At the r²SCAN + spin-orbit coupling level, electron carriers in rhombohedral SrCu4As2 (R-3m, #166) (remark: The undoped crystal's own electrons and holes change the coefficient by 10 μV/K or more up to 10²¹ per cm³ at 300 K, up to 10²¹ at 600 K and up to 10²¹ at 900 K, and the second set's often at heavier doping and lower temperature too. Those values hang on the overlap, and on giving electrons and holes the same relaxation time. r2SCAN can close a real gap. HSE06 gives these bands no gap) shows a Seebeck coefficient at 900 K and a carrier concentration of 1e+18 cm⁻³ of -19 uV/K, a Seebeck coefficient at 900 K and a carrier concentration of 1e+19 cm⁻³ of -19 uV/K, a Seebeck coefficient at 900 K and a carrier concentration of 1e+20 cm⁻³ of -20 uV/K and a Seebeck coefficient at 900 K and a carrier concentration of 1e+21 cm⁻³ of -20 uV/K.